Simulation summary

DFT-r2SCAN predicts that MgSn in C2/m has a colour CIELAB (L*) of 85, a colour CIELAB (a*) of 0.00, a colour CIELAB (b*) of -5 and a colour CIELAB (C*) of 5.
DFT-r2SCAN predicts that LiSmGe (lithium samarium germanide) in P-62m has a colour CIELAB (L*) of 77, a colour CIELAB (a*) of -1, a colour CIELAB (b*) of -1 and a colour CIELAB (C*) of 2.
DFT-r2SCAN predicts that Ca4IrSn8 in Pmm2 has a colour CIELAB (L*) of 83, a colour CIELAB (a*) of 1, a colour CIELAB (b*) of 8 and a colour CIELAB (C*) of 8.
DFT-r2SCAN gives Sc2Rh5Ge (scandium rhodium germanide) in Pbam a colour CIELAB (L*) of 78, a colour CIELAB (a*) of -1, a colour CIELAB (b*) of -2 and a colour CIELAB (C*) of 2.
DFT-r2SCAN predicts that BaLaIn2 in P4/mmm has a colour CIELAB (L*) of 84, a colour CIELAB (a*) of -3, a colour CIELAB (b*) of 7 and a colour CIELAB (C*) of 7.
DFT-r2SCAN predicts that SrAuIn4 in Pmma has a colour CIELAB (L*) of 87, a colour CIELAB (a*) of -1, a colour CIELAB (b*) of -2 and a colour CIELAB (C*) of 2.
DFT-r2SCAN gives Pd3Au2In8 intermetallic in Cmmm a colour CIELAB (L*) of 84, a colour CIELAB (a*) of 0.00, a colour CIELAB (b*) of -2 and a colour CIELAB (C*) of 2.
DFT-r2SCAN predicts that Ni2RhSi2 in C2/m has a colour CIELAB (L*) of 75, a colour CIELAB (a*) of -1, a colour CIELAB (b*) of 3 and a colour CIELAB (C*) of 3.